DFT results

Task: estimate the LDA result for Ga₇P₄Sb₃ (Cm, No. 8) (remark: doubtful: it includes the strain energy of another functional's geometry).
Answer: formation energy from the elements -0.2 eV/atom

Task: estimate the PBEsol result for Cu₂InScO₄ (P3̄m1, No. 164).
Answer: formation energy from the elements -1.8 eV/atom

Task: estimate the SevenNet-0 (machine-learned potential) result for Au₅Ag₆Sn₃ (P3m1, No. 156).
Answer: formation energy from the elements 0.0 eV/atom

Q: What does PW91 give for NiTi (I4/mmm) (remark: doubtful: it includes the strain energy of another functional's geometry)?
A: The formation energy from the elements is -0.4 eV/atom.
In experiments on NiTi (phase not stated), the formation enthalpy is -15.9 kcal/mol (298 K).

Q: What does PBE give for CuFeBr4 (Cmmm) (remark: doubtful: it includes the strain energy of another functional's geometry)?
A: The formation energy from the elements is -0.4 eV/atom.

Task: estimate the PBEsol result for Hf₃Ta₃Al₆C₁₀ (P3̄m1, No. 164).
Answer: formation energy from the elements -0.5 eV/atom

Task: estimate the WC result for CaZn₃S₄ (Amm2, No. 38) (remark: doubtful: it includes the strain energy of another functional's geometry).
Answer: formation energy from the elements -1.0 eV/atom

Q: What does PBE give for PbSi5C3Ge3 (P3m1) (remark: doubtful: it includes the strain energy of another functional's geometry)?
A: The formation energy from the elements is 0.2 eV/atom.

Q: What does vdW-DF-C09 give for AgNbP2 (R-3m)?
A: The formation energy from the elements is -0.2 eV/atom.

Task: estimate the r2SCAN+rVV10 result for ordered Ge₀.₂₅Sn₀.₇₅O (P4mm, No. 99).
Answer: formation energy from the elements -1.3 eV/atom

Task: estimate the LDA result for SnSi₂Ge₃ (Cm, No. 8) (Cm chemical order, 44% hetero-pairs).
Answer: formation energy from the elements 0.1 eV/atom

Task: estimate the PBEsol result for PbSnO₂Te (I4mm, No. 107).
Answer: formation energy from the elements -0.9 eV/atom

Q: What does PBE give for ordered Cd₀.₆Hg₀.₄Te (R3m, No. 160)?
A: The formation energy from the elements is -0.3 eV/atom.

Task: estimate the RPBE result for YSiGeNbO₈ (I4̄m2, No. 119) (remark: doubtful: it includes the strain energy of another functional's geometry).
Answer: formation energy from the elements -2.3 eV/atom

Q: What does PBE give for ordered CdS₀.₈₇₅Se₀.₁₂₅ (P3m1, No. 156) (remark: doubtful: it includes the strain energy of another functional's geometry)?
A: The formation energy from the elements is -0.6 eV/atom.

Q: What does PW91 give for InGa₂ScN₄ (P3m1, No. 156) (remark: doubtful: it includes the strain energy of another functional's geometry)?
A: The formation energy from the elements is -0.5 eV/atom.